Calculated properties

| Crystal | Space group | Case | observed | Method | Result |
|---|---|---|---|---|---|
| KGdCu2P2 | P-3m1 | - | - | r²SCAN | V/N 20.2 A^3/atom |
| orthorhombic perovskite SrHfO3 | Pnma | (121)-oriented surface | - | the study of adsorption in HSE06+D4 (starting from r2SCAN's structures) | HSE06+D4 adsorption energy of hydrogen 0.645 eV |
| Ti15RuN8 | Imm2 | - | - | r²SCAN | V/N 12.2 A^3/atom |
| BaSr2O3 | P-3m1 | - | - | PBE0 | net magnetic moment μ 0.00 μ_B/atom |
| MgPt6Cu | Fm-3m | - | - | r²SCAN | volumetric mass density 17.63 g cm⁻³; energy above the lowest-energy combination of other phases 11 meV atom⁻¹; cohesive energy 5.33 eV atom⁻¹; Fermi-level density of states 0.78 per eV per atom |
| β-GaS | P63/mmc | interstitial H | - | r2SCAN+rVV10, against HSE06's band edges | trap depth of the deepest defect level, relative to the nearest band edge 1.17 eV; donor level below the CBM 1.23 eV; energy of the defect's acceptor level (E_VBM = 0) 1.17 eV; formation energy of H_i⁺ at the VBM 0.83 eV |
| Cu3VSe4 | I-42m | - | - | HSE | calculated electronic band gap 0.58 eV |
| YNi2Ge2 | I4/mmm | - | - | r²SCAN | net magnetic moment μ 0.00 μ_B/atom |
| Pd2Cd | Pnma | neutral Pd vacancy defect (Vac_Pd), Pd-rich | - | r²SCAN | E_f 1.09 eV |
| U2PtAl3 | P63/mmc | (10-10)-oriented surface | - | r²SCAN | molecular N2 adsorption energy (DFT, r2SCAN) -2.19 eV |
| TiN | P63/mmc | (10-10)-oriented surface | - | r²SCAN | γ_surf 1.96 J m⁻² |
| LiLuF4 | I41/a | - | density 6.186 g/cm³ (scheelite, 300 K) | r²SCAN | volumetric mass density 6.24 g cm⁻³; energy above the lowest-energy combination of other phases -23 meV atom⁻¹; cohesive energy 5.58 eV atom⁻¹ |